DFT results

With scalar-relativistic PBE0, we obtain for an isolated pair of neutral Ag and I atoms (lowest electronic state found, spin-unrestricted) (remark: unlike r2SCAN's) a net number of unpaired spins (0.7 Å apart) of 2.